Crystal, Symmetry, Case, Functional, Remark, Result
"substitutional titanium (Ti_Ga) near the interface in an amorphous HfO₂-on-InGa₃Zn₂O₈ stack, both layers amorphous", -, distance from interface 1 into the amorphous InGa₃Zn₂O₈: 3.0 Å, HISS, one site in one model; shallow levels aren't counted, equilibrium charge state over the entire bandgap of amorphous InGa₃Zn₂O₈ 1 e
MoSi₂, I4/mmm, substitutional Rh on the Si site (RhSi), PBEsol + defect scattering theory, "not checked against measurements; only the initial slope, as a whole at.% may add far less; may not be converged with the cell's size", direction-averaged residual resistivity per atomic percent in the dilute limit 255 μΩ cm per at.%
decomposition of surface-bound cyclo[C(C(C)(CH₃))CHCC(CH₂)CHCH] to adsorbed cyclo[C(C(C)(CH₃))CCC(CH₂)CHCH] and adsorbed H over Ru(0001), -, -, harmonic transition-state theory on RPBE//rev-vdW-DF2, -, "log10 k_fwd (s⁻¹) at 200 °C 8.3; log10 k_fwd (s⁻¹) at 300 °C 9.2; log10 k_fwd (s⁻¹) at 400 °C 9.9; log₁₀(k_−1/s⁻¹), reverse step, per site with θ = 1 for each reacting adsorbate, T = 300 °C 7.5"
adlayer of SiCl on the Si-terminated (011) surface of MnP-type RhSi (lattice parameters b < a < c), -, A = 1.58 nm², rev-vdW-DF2, -, "work function Φ at 6.3 nm⁻² 5.36 eV; mean Bader partial charge summed over each adsorbate, at 6.3 adsorbates per square nanometer 0.24 e; work function Φ at 7.6 nm⁻² 5.27 eV; mean Bader partial charge summed over each adsorbate, at 7.6 adsorbates per square nanometer 0.15 e; work function Φ at 10.1 nm⁻² 5.39 eV; mean Bader partial charge summed over each adsorbate, at 10.1 adsorbates per square nanometer 0.14 e"
one CH4 molecule on free-standing monolayer h-BN with a triangular nine-atom hole (six B and three N) whose 9 rim atoms each carry one H, -, -, r²SCAN+rVV10, -, ΔZPE at the permeation transition state relative to the gas phase 0.057 eV
the gas-phase dissociative electron attachment e⁻ + IrO2Br → IrO2⁻ + Br, -, -, B2GP-PLYP-D3(BJ)//ωB97X-D3(BJ), not checked against measurements, 0 K thermochemical threshold energy -0.29 eV
B interstitial in a-WN, -, "optimized from starting points in the largest free-volume pockets, avg. over sites", RPBE on r²SCAN geometries, the same calculation in r2SCAN missed its lab check; a learned potential made the glass; the glass settled further at some sites; single hops understate the barrier to diffusion, "migration barrier of the lowest-energy single hop, relative to its starting site 1.29 eV; solution energy at the transition state of the lowest-barrier hop (bulk B reference) 1.56 eV"
"free-standing Al₂O₃(001) (θ parent phase, C2/m, thickness of 6 cation layers)", -, "indexed with a = 11.8 Å, b = 2.9 Å, c = 5.6 Å, (2×1) slab, each surface with 2 adsorbed H₂O per 34 Å²", r²SCAN+rVV10, not checked against measurements, "(d_1,2 − d_bulk)/d_bulk for cation planes numbered from the surface (mean over both sides of the slab) 0.0 %; (d_2,3 − d_bulk)/d_bulk for cation planes numbered from the surface (mean over both sides of the slab) 0.1 %; (d_3,4 − d_bulk)/d_bulk for cation planes numbered from the surface (mean over both sides of the slab) 0.1 %"
"H atom transfer from adsorbed CH₃C(CH₃)N to the Si-terminated CoSi₂(111) surface, leaving CH₃C(CH₂)N*", -, -, harmonic transition-state theory on optB88-vdW//rev-vdW-DF2, the same calculation in rev-vdW-DF2 missed its lab check on barriers, "log10 k_fwd (s⁻¹) at 200 °C -2.7; log10 k_fwd (s⁻¹) at 300 °C -0.2; log10 k_fwd (s⁻¹) at 400 °C 1.7; log₁₀(k_−1/s⁻¹), reverse step, per site with θ = 1 for each reacting adsorbate, T = 300 °C 0.8"
hcp Zn, P63/mmc, -, PBEsol, not checked against measurements, Sharvin conductance per unit area through the (0001) plane 0.882 ×10¹⁵ S/m²; Sharvin conductance per unit area through the (10-10) plane 0.724 ×10¹⁵ S/m²; Sharvin conductance per unit area through the (11-20) plane 0.772 ×10¹⁵ S/m²; Sharvin conductance per unit area through the (10-11) plane 0.791 ×10¹⁵ S/m²; orientation-averaged ballistic conductance per unit area 0.822 ×10¹⁵ S/m²
gaseous MgBr2, -, name: magnesium dibromide, ωB97M-V without VV10//ωB97X-D3(BJ), not checked against measurements, mean static electronic polarisability 9.91 Å^3
clean (110)-oriented RuAl surface, -, "surface Al atom (bonded to 6 Ru and 3 Al, and to C and Mo of the adsorbate; 0.1 Å below the adsorbate-free surface's top heavy atom) beside reacted Mo(CO)6 (split into C5MoO5 (on Al and Ru) and CO (on Al and Ru)), adsorption density 1.00 nm⁻²", PBEsol ΔSCF on r²SCAN+rVV10 geometries, "its lab check passed, but had no case like this; its calibration, in a metal, may not carry over; other products may be lower", Fermi-referenced Al 2p3/2 XPS binding energy calibrated to a single measured peak 72.34 eV
beta-Si₃N₄, P6₃/m, "Si-on-N antisite (SiN), energetically preferred configuration in each charge state", HSE06, not checked against measurements, "relaxation volume in charge state -1 with the Fermi level at the valence band maximum 11.9 Å^3; charge-state -1 relaxation volume, Fermi level pinned to the conduction band edge 9.6 Å^3; slope of defect formation energy vs. (001) biaxial tensile strain, charge state -1, Fermi level at VBM -248 meV/%; strain sensitivity of the defect formation energy under [100] uniaxial tensile stress, signed minimum over orientations (q = -1, Fermi level at VBM) -219 meV/%; upper limit over orientations of the formation energy vs. tensile strain slope, uniaxial stress along [100], charge -1, Fermi energy at the valence band edge 109 meV/%"
missing Si atom close to the SiO₂/Si(110) heterointerface, -, "8.6 Å on the Si side of interface 1, site bonded to 4 Si atoms", HSE06, one site in one model; this method missed its lab check, "unrelaxed charge transition level (0 → -1, initial-state geometry) with respect to the valence band top of Si 0.98 eV; relaxation energy after the vertical transition from charge 0 to -1 0.22 eV; unrelaxed charge transition level (-1 → 0, initial-state geometry) with respect to the valence band top of Si 0.54 eV; relaxation energy after the vertical transition from charge -1 to 0 0.21 eV; total mass-weighted displacement, 0/-1 3.8 amu^½ Å"
"bare tetragonal SrTiO3(001), SrO-ended", -, "etch step *Sr + *OH + HF(g) → *Sr-F + H2O(g) (HF turning OH into H2O, with its F going to Sr; once the site has reacted with 1 HF), 1.21 nm² cell", HSE06-D3(BJ)//r²SCAN+rVV10, not checked against measurements; a higher saddle may lie on the way; a lower path may exist; the saddle covers only a later part of the step, "energy barrier from the start of the reaction path 0.25 eV; ΔE_TS (relative to the separated reactants) -1.03 eV; highest overall barrier between any state and a later state, with the desorption step counted 0.99 eV"
Hf₀.₅Zr₀.₅O₂ in the polar orthorhombic Pca2_1 phase, -, "film orientation (111), biaxial strain +2%, alloy model: one Hf₁₆Zr₁₆O₆₄ SQS, domain state: single, tensor axes: 1 = long axis, 3 = P direction from the fluorite reference", r²SCAN+rVV10, -, clamped-ion piezoelectric constant e33 0.63 C/m2; internal-strain contribution to the piezoelectric constant e33 -2.12 C/m2; elastic constant C33 without internal-strain relaxation 422 GPa
monoclinic HfO₂, -, "F-H pair (Fᵢ–Hᵢ), total magnetic moment 0 μB for q = 0 and 1 μB for q = -1", HISS, one charge is never the lowest (negative U); such values missed their lab check, vertical absorption energy for exciting an electron from the defect at charge -1 to the conduction band 1.32 eV
"H2O adsorbed on fluorinated rutile TiO2(110), with 5.2 terminal F and 5.2 bridging F per nm²", -, "coverage 0.87 per nm², intact", r²SCAN+rVV10, "the surface is metastable, as it has a lower form", distortion energy of the surface on adsorption 0.93 eV; adsorbate distortion energy 0.01 eV; interaction energy of the deformed adsorbate and surface -1.51 eV; nonlocal correlation contribution to the adsorption energy (dispersion) -0.16 eV; ΔZPE_ads 0.14 eV; highest adsorbate harmonic frequency 3625 cm^-1
SrAu2Si2, I4/mmm, r2SCAN structure, LAK, -, "resistivity–mean free path product for transport along a, constant-λ approximation 15.6 ×10⁻¹⁶ Ω m²; ρ₀λ product along c (constant mean free path approximation) 12.5 ×10⁻¹⁶ Ω m²; resistivity × mean free path (constant MFP, based on direction-averaged conductivity) 14.4 ×10⁻¹⁶ Ω m²"
gas-phase ion-pair formation e⁻ + ZnEt(OSiH3) → ZnEt⁺ + SiH3O⁻ + e⁻, -, -, PBE0-D3(BJ)//ωB97X-D3(BJ), not checked against measurements, 0 K thermochemical threshold energy 8.35 eV
a-InGaZnO₄ at a low density of 5.24 g/cm³, -, "O atom (bonded to 2 In, 1 Ga and 1 Zn; 2.82 Å from the defect) at interstitial H (charge +1; as a hydroxyl; nearest metals Ga at 2.5 Å, Zn at 2.7 Å, In at 2.9 Å, Ga at 3.0 Å and In at 3.0 Å)", r2SCAN, "not checked against measurements; a learned potential made the glass; without the cell's charged background, about 0.2 eV higher per unit of positive charge; with the core hole its sign may differ", "O 1s binding energy shift in the initial-state approximation, relative to the O mean in the pristine film 0.42 eV; O 1s binding energy shift without final-state effects, relative to the same atom in the absence of the defect 0.18 eV"
gas-phase reaction ZnHCl → Zn + HCl, -, -, PBE0-D3(BJ), not checked against measurements, "molar enthalpy of reaction, Δ_rH_m, at 298 K 117.5 kJ/mol; entropy of reaction, ΔS_rxn (T = 298 K, P = 1 bar) 103 J/(mol K)"
aqueous ligand substitution [Ga(H₂O)₆]³⁺ + C₂H₈N₂ → [Ga(C₂H₈N₂)(H₂O)₄]³⁺ + 2 H₂O, -, "ligand, in any protonation state: ethylenediamine", r²SCAN-D4/SMD//B3LYP-D4 with no outer waters, the same calculation in ωB97M-V/SMD missed its lab check; the method's mean absolute error on like measurements is 8.8 log units, log K for binding at 25 °C 17.8
"tetragonal (P42/nmc) HfO₂:Al,F with Al at a cation-site fraction of 6.25% and F at an anion-site fraction of 3.12%", -, "fully relaxed, single Hf₃₀Al₂O₆₂F₂ SQS", PBEsol, "not checked against measurements; the cell is held, and may deform if free", orientationally averaged ε_∞ 4.99
breaking of the Ga-O bond by HCl(aq) in gallium silicate modeled as the cluster Ga(OH)₂(H₂O)-OSi(OH)₃, -, "3 more waters included explicitly, 1 mol dm⁻³ etchant with its components already associated, metal first takes up the new ligand", ωB97M-V/SMD//B3LYP-D4, "this method missed its lab check; includes the metal's uptake of water; the metal may hold too few waters; forms with a further bridge, which can be much lower, were left out", "E_el(reactant complex) − E_el(separated reactants) -98.6 kJ/mol; TS1 electronic energy relative to the free reactants (Ga-Cl bond forms) -89.1 kJ/mol; ΔE_elec(separated reactants → IM1, bond unbroken, new metal-bound group other than H2O) -120.7 kJ/mol; E_el(TS2, H transfer) − E_el(separated reactants) -84.3 kJ/mol; electronic energy ΔE of intermediate 2 measured from the isolated reactants, with the bond retained and a new non-aqua ligand on the metal -89.9 kJ/mol; electronic energy ΔE of the third TS (rupture of the Ga–O bond) measured from the isolated reactants -80.2 kJ/mol"
amorphous In-Ga-Zn oxide (In:Ga:Zn = 1:1:4), -, "H atom (neighbours Ga at 1.73 Å (which has 3 O), Zn at 1.73 Å (3 O), Zn at 1.96 Å (3 O); nearest O at 2.75 and 2.84 Å) at an O vacancy holding two H (charge 0; as two H on metals; the missing O was bonded to 1 Ga and 2 Zn; nearest metals Zn at 1.8 Å, Zn at 1.9 Å, Ga at 2.4 Å, Zn at 3.3 Å and Ga at 3.3 Å)", r2SCAN, "such values missed their lab check, which had only other elements; a learned potential made the glass", C_Q(²H) -0.044 MHz; EFG asymmetry parameter η 0.59
Br atom elimination from ZrBr₂ upon gas-phase electron capture to leave the ZrBr⁻ anion, -, -, CCSD(T)//ωB97X-D3(BJ), not checked against measurements, 0 K thermochemical threshold energy 3.43 eV
gas-phase reaction ZnMe(dmae) → ZnMe + dmae, -, dmae: 2-dimethylaminoethoxo, ωB97M-V//PBE0-D3(BJ), "not checked against measurements; unsure, as CCSD(T) disagrees", bond dissociation enthalpy (BDE) at 298 K 407.5 kJ/mol; ΔG_rxn at 298 K and 1 bar 355 kJ/mol; ΔG_rxn at 500 K and 1 bar 317 kJ/mol; ΔG_rxn at 700 K and 1 bar 280 kJ/mol
amorphous SiO₂ with 4.1 OH/nm², -, "reaction [C2F3O2]* + Hf(NMe2)4 → NMe2* + [C2F3O2]Hf(NMe2)3 (Hf(NMe2)4 = tetrakis(dimethylamido)hafnium) at a full inhibitor layer of CF3COOH (bound by CF3COOH + OH* → C2O2F3* + H2O; 3.4 per nm²), supercell area of 1.45 nm²", r²SCAN+rVV10, "not checked against measurements; a higher saddle may lie on the way; from a constrained structure, not a true saddle; one patch of a glass that a learned potential made; the slab has a lower form", saddle-point energy relative to the isolated reactants -0.70 eV
SiO2 on Si3N4, -, Si atom (bonded to 1 O at 1.70 Å and 1 N at 1.71 Å with an angle of 104°; 0.0 Å from the defect's centre; 0.2 Å into the amorphous Si3N4 from the interface) at a Si dangling bond (backed by two N and one O) (charge -1; 0.2 Å into the amorphous Si3N4 from the interface) in a stack, HSE06 ΔSCF, atoms' shifts narrowly missed their lab check; one small model of the interface; the frozen core made Si's shifts 12% too large in test molecules, Si 2p BE shift vs. the same atom without the defect -1.39 eV
formation of [Al(C₇H₃NO₄)(H₂O)₃]⁺ from [Al(H₂O)₆]³⁺ and C₇H₃NO₄²⁻ in aqueous solution with release of 3 H₂O, -, "ligand, in any protonation state: dipicolinate", PBE0-D3(BJ)/SMD//B3LYP-D4 with 12 explicit outer waters, the same calculation in ωB97M-V/SMD missed its lab check; the method's mean absolute error on like measurements is 2.2 log units; a structure keeps a stray imaginary mode, log K for binding at 25 °C 14.6
"indium gallium oxide (amorphous, 1 In per 1 Ga)", -, "O atom (bonded to 3 In and 1 Ga; 3.72 Å from the defect) at interstitial H (charge +1; as a hydroxyl; nearest metals Ga at 2.4 Å, Ga at 2.5 Å, In at 2.5 Å, In at 2.6 Å and Ga at 3.1 Å)", HSE06 on r²SCAN geometries, such values missed their lab check; a learned potential made the glass, nuclear quadrupole coupling constant C_Q of ¹⁷O -1.70 MHz